Computed values

Within DFT (LDA), CaPbTe2 (P4/mmm) is found to have a min. optical phonon freq. at Γ (imag. as negative) of 28.23 cm-1. Within sX-LDA, LaLuSi2O7 (C2) is found to have a theoretical direct gap E_g,dir of 6.133 eV. Measurements on CdSnO3 (perovskite structure, Pnma) find a longitudinal speed of sound of 6.33 km/s (polycrystal) and a transverse speed of sound of 3.38 km/s (polycrystal). CdSnO3 (cadmium metastannate) (P21/m) was studied in DFT-PBEsol, where its polycrystalline shear modulus in the Voigt-Reuss-Hill approximation equals 31.82 GPa, its modulus of elasticity (Hill average) equals 87.00 GPa, its Poisson's ratio from the Hill-averaged bulk and shear moduli equals 0.367, its v_L (polycrystal) equals 4.951 km s⁻¹ and its polycrystalline transverse sound velocity equals 2.270 km s⁻¹. Ir2CuZn3 (Cmmm) was studied in DFT-r2SCAN, where its formation enthalpy equals -0.22 eV atom⁻¹. Sn3S3Se2Te (R3) was studied in r²SCAN+D3(BJ), where its theoretical direct gap E_g,dir equals 1.084 eV. Within DFT-HSE06, InAl6P6As (R3m) (constrained to the GaAl6P6As lattice) is found to have a theoretical bandgap of 1.70 eV. ordered GaSb0.125P0.875 (F-43m) was studied in DFT-r2SCAN, where its highest zone-center phonon frequency of the computed cell equals 359.9 cm-1 and its ΔH_mix relative to GaP (F-43m) and GaSb (F-43m) equals 42.62 meV/atom. Within DFT (LDA), BaCrNiAs2 (I-4m2) (+1.2% isotropic strain within the (100) plane) is found to have a D(E) averaged from about 0.2 eV below to about 0.2 eV above E_F of 0.596 states/eV per atom, a spin polarisation of the electronic states near the Fermi level of 63.76 % and a largest atomic spin magnetic moment of 2.090 μB. HfTiGeSi3 (C2) was studied in HISS, where its average volume per atom equals 15.2 Å³/atom. Within DFT-r2SCAN, CaMgAgY (F-43m) (+3.6% uniaxial strain parallel to [110]) is found to have a calculated density of 4.051 g/cm^3, a nearest-neighbor distance averaged over all atoms of 3.219 angstrom, a minimum first-shell coordination distance d_min of Ag of 3.210 angstrom, a maximum distance from Ag to its first-shell neighbors of 3.320 angstrom and an average transverse strain of -0.874 %. Ge7STe6 (R-3m) (on the lattice of Sn7STe6) was studied in DFT-r2SCAN, where its nearest-neighbor distance averaged over all atoms equals 3.132 angstrom and its average Ge-site bond length (6 nearest neighbors) equals 3.145 angstrom. CsCuC2 (P4/mmm) was studied in DFT-HSE06 (remark: doubtful), where its m_h* (harmonic average over directions) equals 0.982 m_0. RbCdIrBrCl5 (P1) was studied in HISS, where its bulk modulus K equals 18 GPa. Within DFT-HSE06, Cd3Al3Sb3SO2 (Cm) is found to have a D(E) averaged from about 0.4 eV below to about 0.4 eV above E_F of 0.087 states/eV per atom. GaAlB3N5 (R3m) was studied in DFT-PBEsol, where its min. optical phonon freq. at Γ (imag. as negative) equals 124.4 cm-1. Within MACE-MPA-0 (machine-learned potential), Sr2Ni2InSn5 (Amm2) is found to have an average volume per atom of 25.1 Å³/atom. Within DFT-PBEsol, inverse Heusler Mn2RuSn (-0.5% isotropic strain within the (111) plane) (remark: doubtful) is found to have a theoretical bandgap of 0.00 eV. Within HSE06@PBE, magnesite (MgCO3) (R-3c) (-0.75% biaxial strain in the (0001) plane) is found to have a theoretical direct gap E_g,dir of 7.650 eV. Within DFT-PBEsol, Sr3In2SnGe (Imm2) (on the lattice of Sr3Al2SnGe) (remark: without LO-TO splitting) is found to have an ω_max(Γ) of 221 cm-1. In the lab, CoSi2 (Fm-3m) shows a formation enthalpy of -102.8 kJ/mol. Within optB88-vdW, fluorite-type cobalt disilicide is found to have a formation enthalpy of -0.37 eV atom⁻¹. Within rVV10, ordered NI0.25Br0.75Cl (P-1) is found to have a formation enthalpy of -0.26 eV atom⁻¹. BaHf2As2 (I4/mmm) was studied in PET-MAD-S 1.6 (machine-learned potential), where its min. optical phonon freq. at Γ (imag. as negative) equals 64.83 cm-1. Within Stillinger-Weber (force field), Cd6ZnS7 (R3m) is found to have a bulk modulus K of 66 GPa. VO (vanadium(II) oxide) (P4/nmm) (+2.25% [100]/[001] shear strain) was studied in DFT-r2SCAN, where its D(E) averaged from about 0.2 eV below to about 0.2 eV above E_F equals 0.622 states/eV per atom, its Fermi velocity averaged over the Fermi surface equals 3.730 10⁵ m/s, its total energy per atom referenced to zero strain equals -2.078 meV/atom and its τ equals -2.256 GPa. Within PET-OMAD-S (machine-learned potential), Ge5Si (P-3m1) is found to have a Tr(κ_L)/3 at 300 K of 28.11 W/mK, an in-plane (⊥ c) lattice thermal conductivity at 300 K of 31.36 W/mK, a c-axis lattice thermal conductivity at 300 K of 21.61 W/mK and an average lattice thermal conductivity of the isotopically pure crystal at 300 K of 31.33 W/mK. Experiment gives AgInTe2 (I-42d) a formation enthalpy of -123 kJ/mol. AgInTe2 (silver indium ditelluride) (I-42m) was studied in MS2 (remark: doubtful: it includes the strain energy of another functional's geometry), where its formation enthalpy equals -0.16 eV atom⁻¹. Mg2Sc (Fd-3m) was studied in DFT-PBEsol, where its theoretical bandgap equals 0.00 eV. BAl4Sb5 (I-4) was studied in DFT (LDA), where its m_h* (harmonic average over directions) equals 0.178 m_0. rutile germanium(IV) oxide (P42/mnm) (+4.5% [001]/[110] shear strain) was studied in rigid-ion Morse (force field), where its total energy per atom referenced to zero strain equals 10.08 meV/atom and its τ equals 7.650 GPa. Within DFT-r2SCAN, Sb3AlN3P (P3m1) is found to have a min. optical phonon freq. at Γ (imag. as negative) of 41.84 cm-1. TiWSe2Te2 (P-6m2) (on the lattice of NbWSe2Te2) was studied in r²SCAN+rVV10, where its D(E) averaged from about 0.2 eV below to about 0.2 eV above E_F equals 0.311 states/eV per atom. VW2N3 (Cm) was studied in DFT-PBEsol, where its v_L (polycrystal) equals 7.222 km s⁻¹, its polycrystalline transverse sound velocity equals 4.146 km s⁻¹ and its θ_D from elastic constants equals 646.8 K.